{"formula": "NiAl2", "sg": "I4/mmm", "xc": "anisotropic Eliashberg theory in r²SCAN", "superconducting temperature by anisotropic Eliashberg theory in r2SCAN, with any correction for spin-orbit coupling [K]": 0.0}
{"formula": "ZrTi3N4", "sg": "Cmmm", "xc": "anisotropic Eliashberg theory in r²SCAN", "superconducting temperature by anisotropic Eliashberg theory in r2SCAN, with any correction for spin-orbit coupling [K]": 14.0}
{"formula": "orthorhombic Sc₃MgC₄", "sg": "Immm", "case": "spin-orbit: if heavy", "xc": "anisotropic Eliashberg theory in r²SCAN", "superconducting temperature by anisotropic Eliashberg theory in r2SCAN, with any correction for spin-orbit coupling [K]": 0.1}
{"formula": "tetragonal SrRhBe", "sg": "P4/nmm", "xc": "anisotropic Eliashberg theory in r²SCAN", "superconducting temperature by anisotropic Eliashberg theory in r2SCAN, with any correction for spin-orbit coupling [K]": 0.0}
{"formula": "Sc4NiGe8", "sg": "Pmm2", "xc": "anisotropic Eliashberg theory in r²SCAN", "superconducting temperature by anisotropic Eliashberg theory in r2SCAN, with any correction for spin-orbit coupling [K]": 0.2}
{"formula": "hexagonal LaPd₂Al₃", "sg": "P6/mmm", "xc": "anisotropic Eliashberg theory in r²SCAN", "superconducting temperature by anisotropic Eliashberg theory in r2SCAN, with any correction for spin-orbit coupling [K]": 0.8}
{"formula": "cubic Pr₁₂Ni₆Ge", "sg": "Im-3", "xc": "anisotropic Eliashberg theory in r²SCAN", "superconducting temperature by anisotropic Eliashberg theory in r2SCAN, with any correction for spin-orbit coupling [K]": 6.9}
{"formula": "monoclinic La₂Ni₅B₄", "sg": "C2/m", "xc": "anisotropic Eliashberg theory in r²SCAN", "superconducting temperature by anisotropic Eliashberg theory in r2SCAN, with any correction for spin-orbit coupling [K]": 0.4}